* Cs2Ag2SnS4 (space group P2/c): DFT-r2SCAN calculated lowest direct bandgap 2.30 eV
* Ac1 Na1 S2 (space group P2/m): DFT-PBEsol calculated lowest direct bandgap 2.08 eV
* Al1 Ga1 S2 Se1 (space group P-3m1): optB86b-vdW calculated lowest direct bandgap 1.77 eV
* Ca1 O2 Sr1 (space group R-3m): DFT-HSE06 calculated lowest direct bandgap 5.19 eV